Computed values

With HSE06 on r2SCAN geometries, we obtain for interstitial Fe at the 30° Shockley partial in Si (Fd-3m) (Burgers vector 1/6⟨112⟩, line along ⟨110⟩, glide plane (111), core structure: glide set, with its core atoms paired along the line, one defect per 15.4 Å of line) (remark: the same calculation in r2SCAN missed its lab check; for the charge and state that HSE06 prefers) a binding energy to the dislocation (positive if they attract, charge +1) of 0.11 eV and a binding energy to the dislocation (positive if they attract, charge 0) of 0.24 eV.